tetragonal Ta4N5 [I4/m], (001) face by r2SCAN+rVV10 → work function 3.0 eV